Computed values

## Ti12In2SnSi [No. 187]
LDA (VWN) results
average DOS within approximately ±0.4 eV of the Fermi level: 1.148 states/eV per atom

## BaFCl [No. 129], under biaxial strain of -0.5% in the (100) plane
HSE06@PBE results
calculated minimum vertical band gap: 6.818 eV

## HfV2TaN4 [No. 156]
PET-OMAD-S (machine-learned potential) results
formation energy: -1.4 eV/atom

## Zr3Se2S4 [P-1], +1% biaxial strain in the (001) plane, other dimensions held
DFT (PBEsol) results
calculated energy band gap: 0.6 eV

## ordered W0.5Mo0.5N [No. 12]
PET-MAD-S 1.6 (machine-learned potential) results
remark: without LO-TO splitting
maximum zone-center phonon frequency (no LO-TO splitting): 634 1/cm

## Mg2Pt3Zn [No. 166]
MACE-MPA-0 (machine-learned potential) results
cell volume per atom: 17 Å³/atom

## Au2CuInSn [No. 156]
PET-OMAD-S (machine-learned potential) results
remark: without LO-TO splitting
maximum zone-center phonon frequency (no LO-TO splitting): 168 1/cm

## TiSiO4 [F-43m]
GW (G₀W₀@PBE) results
calculated energy band gap: 7.0 eV